When InNi4Sc5 [#123] is calculated with r2SCAN meta-GGA, the colour parameter L* is 67, the a* is 0.00, the colour coordinate b* is -2 and the CIELAB chroma is 2.
We ran r2SCAN meta-GGA on CuGe3La2Pt4 [#115] and found that its average Bader volume of La is 20.8 Å^3, its average Bader volume of Pt is 22.8 Å^3, its average Bader volume of Cu is 13.0 Å^3 and its average Bader volume of Ge is 15.4 Å^3.